First-principles data

| Compound | Space group | Case | Functional | Remark | Result |
|---|---|---|---|---|---|
| Al2SnS4 | Cccm | mobile holes (h⁺) | r2SCAN + SOC | - | S at carrier concentration 1e+18 cm⁻³ and T = 900 K 644 μV/K; S at carrier concentration 1e+19 cm⁻³ and T = 900 K 448 μV/K; S at carrier concentration 1e+20 cm⁻³ and T = 900 K 261 μV/K; S at carrier concentration 1e+21 cm⁻³ and T = 900 K 97 μV/K |
| B2S2O9 | C2 | mobile holes (h⁺) | r2SCAN + SOC | - | S at carrier concentration 1e+18 cm⁻³ and T = 900 K 851 μV/K; S at carrier concentration 1e+19 cm⁻³ and T = 900 K 652 μV/K; S at carrier concentration 1e+20 cm⁻³ and T = 900 K 454 μV/K; S at carrier concentration 1e+21 cm⁻³ and T = 900 K 258 μV/K |
| CaGeF6 | Fm-3m | mobile holes (h⁺) | HSE06 + SOC | The holes are so heavy that they may hop rather than move in bands, which the calculation assumes | S at carrier concentration 1e+18 cm⁻³ and T = 900 K 909 μV/K; S at carrier concentration 1e+19 cm⁻³ and T = 900 K 711 μV/K; S at carrier concentration 1e+20 cm⁻³ and T = 900 K 513 μV/K; S at carrier concentration 1e+21 cm⁻³ and T = 900 K 314 μV/K |
| SrHBr | P4/nmm | conduction-band electrons | r2SCAN + SOC | - | S at carrier concentration 1e+18 cm⁻³ and T = 900 K -566 μV/K; S at carrier concentration 1e+19 cm⁻³ and T = 900 K -369 μV/K; S at carrier concentration 1e+20 cm⁻³ and T = 900 K -186 μV/K; S at carrier concentration 1e+21 cm⁻³ and T = 900 K -87 μV/K |
| BaSiTe3 | P-1 | conduction-band electrons | HSE06 + SOC | - | S at carrier concentration 1e+18 cm⁻³ and T = 900 K -708 μV/K; S at carrier concentration 1e+19 cm⁻³ and T = 900 K -511 μV/K; S at carrier concentration 1e+20 cm⁻³ and T = 900 K -313 μV/K; S at carrier concentration 1e+21 cm⁻³ and T = 900 K -118 μV/K |
| olivine Mg2GeO4 | - | mobile holes (h⁺) | HSE06 + SOC | - | S at carrier concentration 1e+18 cm⁻³ and T = 900 K 808 μV/K; S at carrier concentration 1e+19 cm⁻³ and T = 900 K 610 μV/K; S at carrier concentration 1e+20 cm⁻³ and T = 900 K 412 μV/K; S at carrier concentration 1e+21 cm⁻³ and T = 900 K 217 μV/K |
| Bi3CuS5 | C2/m | conduction-band electrons | r2SCAN + SOC | The undoped crystal's own electrons and holes change the coefficient by 10 μV/K or more up to 10¹⁹ per cm³ at 300 K, up to 10²⁰ at 600 K and up to 10²⁰ at 900 K, and the second set's often at heavier doping and lower temperature too. Those values hang on the gap, and on giving electrons and holes the same relaxation time. r2SCAN usually makes a gap too narrow. HSE06 gives these bands a gap of 0.38 eV | S at carrier concentration 1e+18 cm⁻³ and T = 900 K -4 μV/K; S at carrier concentration 1e+19 cm⁻³ and T = 900 K -13 μV/K; S at carrier concentration 1e+20 cm⁻³ and T = 900 K -77 μV/K; S at carrier concentration 1e+21 cm⁻³ and T = 900 K -65 μV/K |
| Ba2TaO3N | Cmcm | conduction-band electrons | r2SCAN + SOC | - | S at carrier concentration 1e+18 cm⁻³ and T = 900 K -575 μV/K; S at carrier concentration 1e+19 cm⁻³ and T = 900 K -377 μV/K; S at carrier concentration 1e+20 cm⁻³ and T = 900 K -181 μV/K |